| Crystal | Space group | Functional | Modulus of elasticity in shear [GPa] | Elastic modulus (E) [GPa] |
|---|---|---|---|---|
| Si22BAsO48 | No. 5 | r²SCAN | 45 | 101 |
| PrNi4Ru | No. 65 | r²SCAN | 62 | 164 |
| In5As3P2 | No. 44 | r²SCAN | 31 | 80 |
| In2Ti2O7 | No. 227 | r²SCAN | 66 | 180 |
| Na3VO4 | No. 121 | r2SCAN+U | 20 | 54 |
| Mg2HfSn2Se8 | No. 78 | r2SCAN+rVV10 | 17 | 46 |
| Be2GaGe2N5 | Cmc21 | r²SCAN | 143 | 348 |
| Cu24PbGe7 | No. 44 | r²SCAN | 47 | 126 |